Within r2SCAN meta-GGA, a neutral Ca vacancy in CaInMg in Pnma, No. 62 (24-atom supercell) is found to have a density of states within about 0.4 eV of the Fermi energy of 0.583 states/eV per atom.

CoSc5 in P-1, No. 2 was studied in WC, where its density of states within about 0.4 eV of the Fermi energy equals 1.295 states/eV per atom.

Nb8FeS9 in R3m (far pair) was studied in r2SCAN+rVV10, where its density of states within about 0.4 eV of the Fermi energy equals 0.556 states/eV per atom, its spin polarisation of the electronic states near the Fermi level equals -12.62 %, its total magnetic moment per cell equals 5.49 Bohr magnetons and its max. atomic spin moment m_s equals 3.152 Bohr magnetons.

Within AM05, a neutral Si vacancy (site 3 of 7) in Ge2Si7Sn3 in Cm, No. 8 (36-atom supercell) is found to have a density of states within about 0.4 eV of the Fermi energy of 0.125 states/eV per atom.

Within AM05, IrPd4Pt5Si5 in C2, No. 5 (far configuration) is found to have a density of states within about 0.4 eV of the Fermi energy of 0.330 states/eV per atom.

A neutral Mo vacancy in Mo2NbSi8W in I4/mmm, No. 139 (24-atom supercell) was studied in HSE06 hybrid DFT, where its density of states within about 0.4 eV of the Fermi energy equals 0.223 states/eV per atom.

Ga3RuTb in Pm-3m, No. 221 was studied in HSE06 hybrid DFT, where its density of states within about 0.4 eV of the Fermi energy equals 0.299 states/eV per atom, its spin polarisation of the electronic states near the Fermi level equals -0.36 % and its max. atomic spin moment m_s equals 6.054 Bohr magnetons.

Within HSE12s, Nb2PtSi2 in C2/m, No. 12 (remark: doubtful: the average over energy may be far from the value at the Fermi level itself, and can even change the other way) is found to have a density of states within about 0.4 eV of the Fermi energy of 0.277 states/eV per atom.

Within DFT (PBEsol), SrNbO3 in I4/mcm is found to have a density of states within about 0.4 eV of the Fermi energy of 0.249 states/eV per atom.

Ba2CuNi3P8 in P-4m2, No. 115 was studied in r2SCAN meta-GGA, where its density of states within about 0.4 eV of the Fermi energy equals 0.310 states/eV per atom and its formation energy referenced to the I4/mmm phases of BaNi2P4 and BaCu2P4 equals -4.799 meV per atom.

Within r2SCAN meta-GGA, Co incorporated on the Ti sublattice in NiAs-type STi (substitution level 1/18) (remark: doubtful: the cells may be in different spin or electronic states, so their differences needn't come from the stated change) is found to have a density of states within about 0.4 eV of the Fermi energy of 0.571 states/eV per atom and a total magnetic moment per cell of 4.446 Bohr magnetons.

Within HSE06 hybrid DFT, Br substituting for S (site 1 of 2) in Zr6B2CS3 in P-1 (1 in 9) is found to have a density of states within about 0.4 eV of the Fermi energy of 0.263 states/eV per atom.

Within r2SCAN meta-GGA, a neutral Co antisite on the Ni site in Co2NiO4 in I4_1/amd, No. 141 (28-atom supercell) (remark: doubtful: the run may have ended in a false, metastable or unconverged electronic or spin state) is found to have a density of states within about 0.4 eV of the Fermi energy of 0.410 states/eV per atom, a spin polarisation of the electronic states near the Fermi level of -28.54 %, a total magnetic moment per cell of 23.88 Bohr magnetons and a max. atomic spin moment m_s of 2.825 Bohr magnetons.

Within r2SCAN meta-GGA, a neutral Si vacancy in CuSiY in P4/nmm, No. 129 (24-atom supercell) is found to have a density of states within about 0.4 eV of the Fermi energy of 0.442 states/eV per atom.

Within DFT (PBEsol), Zn incorporated on the Pd sublattice in P2PdRhSr in I-4m2, No. 119 (substitution level 1/5) is found to have a density of states within about 0.4 eV of the Fermi energy of 0.563 states/eV per atom.

Within r2SCAN+D3(BJ), Pt3S3SeTe2 in P3m1, No. 156 is found to have a density of states within about 0.4 eV of the Fermi energy of 0.299 states/eV per atom.